Simulation summary

compound; symmetry; case; theory; calculated VBM–CBM gap [eV]; experimental value
orthorhombic Ca2Zn3Ge(110) slab; Pmc21; film 11.4 angstroms in thickness; DFT-HSE06; 0.0; -
monoclinic ordered Mg0.25Zn0.75WN2; C2/m; -; evGW0@r²SCAN; 0.9; -
SrGaAlSe4; P4/nbm; (101) surface, 4.8 Å film; DFT-r2SCAN; 2.8; -
trigonal WAlN2(11-20) slab; P3m1; film 4.5 angstroms in thickness; DFT-HSE06; 0.5; -
monoclinic PbSnS2(010) slab; C2/m; film 4.1 angstroms in thickness; DFT-PBEsol; 1.4; bulk PbSnS2 (Pnma): optical gap 1.05 eV
monoclinic ordered Ga0.6Al0.4P; C2; -; DFT-HSE06; 2.3; -
TaCoNi; I4mm; (100) surface, 4.7 Å film; DFT (LDA); 0.0; -
Mg2Ga; P63/mmc; (0001) surface, 14.4 Å film; PBEsol+D3(BJ); 0.0; -